Simulation summary

| Crystal | Case | Theory | Remark | Result |
|---|---|---|---|---|
| atomic Ir adsorbed on Ir(100) | - | rev-vdW-DF2 | - | shortest bond from adsorbate Ir to surface Ir 2.54 Å |
| pristine wurtzite ZnO(10-10) | Cl atom (bonded to 2 Zn of the surface) of reacted BCl3 (split into BCl2 (on O and Zn) and Cl (on Zn)), at a coverage of 0.75/nm² | PBEsol ΔSCF on r2SCAN+rVV10 geometries | not checked against measurements; other products may be lower | core-level Cl 2p3/2 binding-energy shift (relative to Cl bonded to B in gaseous BCl3) -3.07 eV |